Compound  Symmetry  System  Functional  Remark  Substitution energy E_sub [eV]
InGa3O6  R3  Al substituting for Ga (site 3 of 3), 1 in 12  DFT (LDA)  doubtful: it includes the strain energy of another functional's geometry  -2.91
TaCrMoC3  #156  N dopant on a C site (next to 3 Cr and 3 Mo), under +1% of biaxial strain in the (0001) plane, 1 in 12  r2SCAN+rVV10  doubtful: it includes the strain energy of another functional's geometry  -1.54
LiInO2  R-3m  As substituting for O, 1 in 14  DFT (PBE)  doubtful: it includes the strain energy of another functional's geometry  5.61
Ti4S4TeSe3  -  P dopant on a Se site in a sheet, 1 in 9  DFT (PBEsol)  doubtful  1.52
SnGe5  P3m1  In substituting for Sn, 1 in 4  PET-OMat-S (machine-learned potential)  -  0.33
Ga3NPAs  #156  Se dopant on a P site, 1 in 4  DFT (PBE)  -  -0.08
1T-TiTe2  P-3m1  Sb substituting for Te, 1 in 18  PET-MAD-S 1.6 (machine-learned potential)  doubtful: it includes the strain energy of another functional's geometry  1.20
SiGe  #160  As dopant on a Ge site (site 3 of 5), 1 in 20  PET-MAD-S 1.6 (machine-learned potential)  -  0.26
TaW7N8  #6  Ti dopant on a W site (site 1 of 7), 1 in 14  DFT (r2SCAN)  -  -4.43
HgZnS2  #186  Cl dopant on a S site (next to 1 Hg and 3 Zn), 1 in 16  DFT (PBEsol)  -  0.61
cubic SrTiO3  Pm-3m  Ag substituting for Sr, 1 in 8  MACE-MPA-0 (machine-learned potential)  -  6.84
MoReS2Te2  Imm2  Bi substituting for Re, 1 in 4  revTPSS  doubtful: it includes the strain energy of another functional's geometry  2.31